DFT results

[DFT-LDA] RhPt3Zn4 (space group P4/mmm): mean atomic volume = 13.4 A^3/atom
[GGA-PBEsol] BaSrBi2S5 (space group Cm), +2.4% shear strain between [100] and [010]: strain energy per atom = 1.220 meV per atom, shearing stress (τ) = 0.569 GPa